Calculated properties

compound; space group; system; theory; result
Sn₂Ge₂SeS₃; -; 2D sheet; rev-vdW-DF2; "⟨dNN⟩ 2.528 angstrom; z_max − z_min of the atomic positions 8.372 angstrom; a-axis length 3.890 angstrom; cell parameter along the b axis 4.420 angstrom; Se–neighbour distance averaged over the 3 closest atoms 2.708 angstrom; S–neighbour distance averaged over the 3 closest atoms 2.568 angstrom"
AuAg₃; -; (0001)-cut slab, approximately 10 Å thick, with In on the outermost Ag sites; PBE; "⟨dNN⟩ 2.926 angstrom; z_max − z_min of the atomic positions 7.630 angstrom; nearest-neighbour distance from a substitution site to the rest of the slab 2.929 angstrom"
HfNbN₂; P6̄m2; (112̄0)-oriented surface, 4.6 Å slab; PBE; "⟨dNN⟩ 2.044 angstrom; film thickness measured between the outermost atomic centers 2.946 angstrom; smallest interatomic separation 1.983 angstrom"
NaTl-type LiZn; Fd3̄m; (111)-oriented surface, 14.2 Å slab; PBE; "⟨dNN⟩ 2.628 angstrom; film thickness measured between the outermost atomic centers 13.44 angstrom; smallest interatomic separation 2.572 angstrom"
ordered WTe₀.₇₅S₁.₂₅; -; 2D sheet; PBEsol; "⟨dNN⟩ 2.487 angstrom; z_max − z_min of the atomic positions 3.479 angstrom; a-axis length 6.416 angstrom; cell parameter along the b axis 12.05 angstrom; Te–neighbour distance averaged over the 3 closest atoms 2.796 angstrom; S–neighbour distance averaged over the 3 closest atoms 2.414 angstrom"
beta-GaAlO₃; C2/m; (100)-oriented surface, 6.0 Å slab; PBE; "⟨dNN⟩ 1.825 angstrom; film thickness measured between the outermost atomic centers 4.012 angstrom; smallest interatomic separation 1.787 angstrom"
LaNiSi₂; Cmcm; (001)-oriented surface, 4.1 Å slab; PBE; "⟨dNN⟩ 2.497 angstrom; film thickness measured between the outermost atomic centers 2.252 angstrom; smallest interatomic separation 2.277 angstrom"
LiC₆; P6/mmm; (101̄0)-oriented surface, 7.5 Å slab; PBE; "⟨dNN⟩ 1.489 angstrom; film thickness measured between the outermost atomic centers 6.129 angstrom; smallest interatomic separation 1.298 angstrom"
xenotime-type LuPO₄; -; (110)-oriented surface, 7.2 Å slab; r2SCAN; "⟨dNN⟩ 1.657 angstrom; film thickness measured between the outermost atomic centers 6.606 angstrom; smallest interatomic separation 1.527 angstrom"
Sn₃S₅Se; Cm; 2D sheet, 2-layer stack; PBE+D3(BJ); "⟨dNN⟩ 2.595 angstrom; z_max − z_min of the atomic positions 9.015 angstrom; average interlayer distance d 5.870 angstrom"
TaTiC₂; P4/mmm; (110)-oriented surface, 4.4 Å slab; PBEsol; "⟨dNN⟩ 2.134 angstrom; film thickness measured between the outermost atomic centers 2.260 angstrom; smallest interatomic separation 2.124 angstrom"
LaNiSi; I4₁md; (100)-oriented surface, 8.4 Å slab; PBE; "⟨dNN⟩ 2.540 angstrom; film thickness measured between the outermost atomic centers 6.335 angstrom; smallest interatomic separation 2.241 angstrom"
VGeSn; Fdd2; (010)-oriented surface, 9.0 Å slab; PBEsol; "⟨dNN⟩ 2.593 angstrom; film thickness measured between the outermost atomic centers 7.442 angstrom; smallest interatomic separation 2.496 angstrom"
TiMoCS; P6̄m2; (112̄0)-oriented surface, 4.8 Å slab; PBE; "⟨dNN⟩ 2.155 angstrom; film thickness measured between the outermost atomic centers 6.010 angstrom; smallest interatomic separation 2.035 angstrom"
Nb3Mo4; C2/m; (110) surface, 13.1 Å film; PBEsol; "⟨dNN⟩ 2.645 angstrom; film thickness measured between the outermost atomic centers 12.05 angstrom; smallest interatomic separation 2.509 angstrom"
WSiC₂; P6₃mc; (112̄0)-oriented surface, 7.8 Å slab; PBE; "⟨dNN⟩ 1.902 angstrom; film thickness measured between the outermost atomic centers 6.427 angstrom; smallest interatomic separation 1.810 angstrom"